First-principles data

Within r2SCAN+rVV10, a surface O atom (bonded to 3 Hf, and to B of the adsorbate; 1.1 Å below the adsorbate-free surface's top heavy atom) beside intact adsorbed BH3 on OH-terminated m-HfO2(-111) (terminal OH: 2.3 nm⁻², bridging OH: 2.3 nm⁻²) (coverage 0.76 per nm²) is found to have a minimum bond distance r_min(O–Hf) of 2.11 angstrom, a longest O-Hf bond distance of 2.31 angstrom and a d(O–B_ads) of 1.50 angstrom.